Computed values

r2SCAN+rVV10, harmonic predicts that Zr2BeGeTe (P-6m2) (element: Ge) has a single-axis r.m.s. atomic displacement √⟨u²⟩ of Ge at T = 298 K (r2SCAN with van der Waals correction) of 0.062 Å. DFT (r2SCAN) predicts that a (311) slab of Mg4As2Te (Fd-3m) (remark: perhaps lowered by a distortion) has a surface energy of 0.68 J m⁻². DFT (r2SCAN) gives BeSiAs2 (Pmc21) a heat of formation of -0.28 eV atom⁻¹. r2SCAN+U+rVV10 gives MoWF6 (R-3) a magnetic moment of 0.00 Bohr magnetons per atom. r2SCAN+rVV10 predicts that a (001) slab of Cd3MgTe4 (Amm2) has a surface energy of 0.46 J m⁻². Boltzmann equation in the hybrid HSE06 gives ZnCdS2 (P-4m2) an anisotropy factor κ_lat(max)/κ_lat(min) at T = 300 K from the BTE with the HSE06 hybrid functional of 1.04, a lowest directional lattice thermal conductivity at 300 K from the Boltzmann transport equation with HSE06 of 15.38 W/(m K), a mean fractional phonon linewidth ⟨Γ/ω⟩ at T = 300 K from HSE06 of 1.2 % and a mean phonon thermal conductivity at 300 K from Boltzmann transport with the HSE06 hybrid functional of 15.81 W/(m K). r2SCAN+rVV10 gives BPH2 (P3m1) a density of 1.69 g/cm3, an energy relative to the most stable decomposition products of -11 meV atom⁻¹ and an atomisation energy per atom of 3.89 eV atom⁻¹. DFT (r2SCAN) predicts that WMnCs2N4 (Cm) has a volume per atom of 19.0 A^3/atom. r2SCAN's bands fitted to HSE06's (with spin-orbit coupling) predicts that Ir2TiHfLi2GeSi (P-4m2) (temperature: 900, bands: hse06, carriers: holes, doping: 19) has a HSE06 band gap of the underlying bands, including spin–orbit coupling of 1.77 eV. DFT (r2SCAN) predicts that CuCo9Cs5As10 (P4/n) has a computed E_gap of 0.00 eV. perturbation theory (r2SCAN) gives SnGeSe2 (R3m) (temperature: 900, bands: hse06, carriers: holes, doping: 19) an electronic contribution to the dielectric constant as entered in AMSET of 22.4. hybrid DFT (HSE06) gives BaNa2S4 (I4/mcm) a computed E_gap of 2.51 eV.